Crystal	Space group	Functional	Remark	ω_max(Γ) [cm⁻¹]
Al1 As1 Ga1 Sb1	R3m, #160	PBEsol	without LO-TO splitting	323
GaBAsSb	P3m1	PET-MAD-S 1.6 (machine-learned potential)	doubtful: it relaxed to a cell whose proportions differ from the given one's by over 8%; without LO-TO splitting	657